DFT results

compound; space group; case; functional; remark; result
CoPtNi; Imm2; -1% biaxial strain in the (001) plane; EAM (force field); -; "energy relative to the unstrained structure 2.052 meV/atom; average in-plane stress (tensile positive) -2.737 GPa"
rhombohedral Ge₂C₃; #160; -3% equibiaxial strain in (0001); rVV10; -; "energy relative to the unstrained structure 24.49 meV/atom; average in-plane stress (tensile positive) -12.38 GPa"
HgZnS2; P3m1; -2% uniaxial strain along [11-20]; PET-OMat-S+D3(BJ) (machine-learned potential); -; "energy relative to the unstrained structure 1.486 meV/atom; tension-positive uniaxial stress -1.083 GPa"
SnWO5; Pmma; -2.4% biaxial strain in the (001) plane; rev-vdW-DF2; doubtful; energy relative to the unstrained structure 10.91 meV/atom
trigonal SnSi₅C₆; #156; -1.5% equibiaxial strain in (10-10); PET-MAD-S 1.6 (machine-learned potential); -; "energy relative to the unstrained structure 7.764 meV/atom; average in-plane stress (tensile positive) -7.510 GPa"
trigonal Mg₄GeSiO₈; #156; under biaxial strain of +2.25% in the (10-10) plane, other dimensions fixed; rigid-ion Morse (force field); -; "energy relative to the unstrained structure 9.467 meV/atom; average in-plane stress (tensile positive) 5.705 GPa"
rhombohedral Bi₂Te₃; #166; -0.5% equibiaxial strain in (0001); PBE+D3(BJ); -; "energy relative to the unstrained structure 0.423 meV/atom; average in-plane stress (tensile positive) -0.365 GPa"
NiAs-type MoN; #194; +1.5% equibiaxial strain in (0001); SevenNet-0 (machine-learned potential); -; "energy relative to the unstrained structure 7.930 meV/atom; average in-plane stress (tensile positive) 8.315 GPa"